Calculated properties

Crystal; Symmetry; Method; Result
SnAuPd₃; #15; r2SCAN; "interband contribution to ε2 at 0.5 eV 50; interband contribution to ε2 at 0.75 eV 26; interband contribution to ε2 at 1 eV 18; interband contribution to ε2 at 1.25 eV 18; interband contribution to ε2 at 1.5 eV 16; interband contribution to ε2 at 2 eV 14"
TiZrAm₂O₆; #87; r²SCAN+U; "interband contribution to ε2 at 3 eV 2.1; interband contribution to ε2 at 5 eV 3.5"
SrAu2Si; Cmcm; r2SCAN; "interband contribution to ε2 at 3 eV 13; interband contribution to ε2 at 5 eV 5.9"
Pt₂NbTi₅; #115; r2SCAN; "interband contribution to ε2 at 3 eV 10; interband contribution to ε2 at 5 eV 12"
V₂TiB₂; #127; r2SCAN; "interband contribution to ε2 at 3 eV 20; interband contribution to ε2 at 5 eV 13"
ZnPtPd₆; #225; r2SCAN; "interband contribution to ε2 at 0.5 eV 103; interband contribution to ε2 at 0.75 eV 56; interband contribution to ε2 at 1 eV 37; interband contribution to ε2 at 1.25 eV 28; interband contribution to ε2 at 1.5 eV 22; interband contribution to ε2 at 2 eV 13"
CuZr₂Sc; #71; r2SCAN; "interband contribution to ε2 at 0.5 eV 45; interband contribution to ε2 at 0.75 eV 43; interband contribution to ε2 at 1 eV 39; interband contribution to ε2 at 1.25 eV 35; interband contribution to ε2 at 1.5 eV 29; interband contribution to ε2 at 2 eV 19"
Ga₄Pt₂NiSr; #166; r2SCAN; "interband contribution to ε2 at 3 eV 8.4; interband contribution to ε2 at 5 eV 6.7"
Mg₂₃La₆C; #225; r2SCAN; "interband contribution to ε2 at 0.5 eV 82; interband contribution to ε2 at 0.75 eV 83; interband contribution to ε2 at 1 eV 56; interband contribution to ε2 at 1.25 eV 44; interband contribution to ε2 at 1.5 eV 34; interband contribution to ε2 at 2 eV 18"
AlAg₂Sc₃; #65; r2SCAN; "interband contribution to ε2 at 0.5 eV 44; interband contribution to ε2 at 0.75 eV 29; interband contribution to ε2 at 1 eV 19; interband contribution to ε2 at 1.25 eV 18; interband contribution to ε2 at 1.5 eV 18; interband contribution to ε2 at 2 eV 14"
Be₁₃Tm; #226; r2SCAN; "interband contribution to ε2 at 0.5 eV 55; interband contribution to ε2 at 0.75 eV 19; interband contribution to ε2 at 1 eV 13; interband contribution to ε2 at 1.25 eV 15; interband contribution to ε2 at 1.5 eV 14; interband contribution to ε2 at 2 eV 17"
Al₂Pt₂Sr; #139; r2SCAN; "interband contribution to ε2 at 0.5 eV 50; interband contribution to ε2 at 0.75 eV 39; interband contribution to ε2 at 1 eV 24; interband contribution to ε2 at 1.25 eV 30; interband contribution to ε2 at 1.5 eV 27; interband contribution to ε2 at 2 eV 13"